Computed values

At the PBEsol level, tetragonal TiMg (P4/nmm, #129) shows a formation energy of 0.03 eV/atom.
According to PBEsol, tetragonal GaMoTa2 (P4/mmm, #123) has a density of states within about 0.2 eV of the Fermi level of 0.615 states/eV per atom, a mean Fermi velocity of 3.819 10⁵ m/s, a shear modulus (Hill average) of 89.29 GPa, a Young's modulus (Hill average) of 234.6 GPa, an elastic constant C11 of 293.9 GPa and an elastic constant C12 of 180.8 GPa.